{"compound": "SSe3TiW", "space_group": "P3m1, #156", "method": "GFN1-xTB (tight binding)", "remark": "doubtful: it relaxed to a cell whose proportions differ from the given one's by over 8%", "bulk modulus [GPa]": 52}
{"compound": "Al8Ti3Y", "space_group": "R3m, #160", "method": "DFT-PBEsol", "bulk modulus [GPa]": 106}
{"compound": "Ta3Nb3MoW2Mn3", "space_group": "Imm2", "method": "MACE-MPA-0 (machine-learned potential)", "bulk modulus [GPa]": 263}
{"compound": "Lu2AgC", "space_group": "R-3m", "method": "DFT-PBEsol", "bulk modulus [GPa]": 88}
{"compound": "MgYAuGa", "space_group": "F-43m", "method": "DFT-PBEsol", "bulk modulus [GPa]": 81}
{"compound": "AlNb", "space_group": "Cmmm, #65", "method": "DFT-PBEsol", "bulk modulus [GPa]": 155}
{"compound": "CaGa4YZn2", "space_group": "Amm2, #38", "method": "PET-OMat-S (machine-learned potential)", "bulk modulus [GPa]": 60}
{"compound": "Ni4PtZr", "space_group": "F-43m, #216", "method": "N12", "bulk modulus [GPa]": 211}
{"compound": "Sr2HgP2", "space_group": "I4/mmm", "method": "PET-OMat-S (machine-learned potential)", "bulk modulus [GPa]": 34}
{"compound": "AlB4Zn", "space_group": "Immm, #71", "method": "DFT-PBEsol", "bulk modulus [GPa]": 191}
{"compound": "InLuO8Ta2", "space_group": "Cm, #8", "method": "DFT-PBEsol", "bulk modulus [GPa]": 166}
{"compound": "ScAg2InO4", "space_group": "P-3m1", "method": "PET-OMAD-S+D3(BJ) (machine-learned potential)", "bulk modulus [GPa]": 134}
{"compound": "CsK2P2RbZn", "space_group": "R3m, #160", "method": "PET-OMat-S (machine-learned potential)", "bulk modulus [GPa]": 15}
{"compound": "LaMgNiSi2", "space_group": "I-4m2, #119", "method": "DFT-PBEsol", "bulk modulus [GPa]": 100}
{"compound": "KMgN3O6", "space_group": "R3, #146", "method": "SevenNet-0 (machine-learned potential)", "bulk modulus [GPa]": 22}
{"compound": "HfSnTe4", "space_group": "P3m1", "method": "HSE06+D3(BJ)", "bulk modulus [GPa]": 34}